crystal & space group & case & theory & result \\
\hline
Ba2Au2Ge & Immm & (001) surface & DFT-r2SCAN & E$_{vac}$ − E$_{F}$ 1.64 eV \\
Ca$_{2}$BaO$_{3}$ & P-3m1 & - & DFT-HSE06 & calculated E$_{gap}$ 3.86 eV \\
Ca2MnAlO5 & Ima2 & - & r²SCAN+U & modulus of elasticity in shear 66 GPa; elastic modulus 170 GPa \\
Li2GaAlO4 & P2/m & - & DFT-r2SCAN & ΔH$_{f}$ -2.56 eV/atom \\